First-principles data

Calculations on the trigonal Cu2Zn(01-11) surface (space group P-3m1, No. 164) with RPA, on RPBE's structures (remark: relaxed again to a volume 10% larger than its try's) yield an adsorption energy of OH in the random phase approximation of -0.13 eV.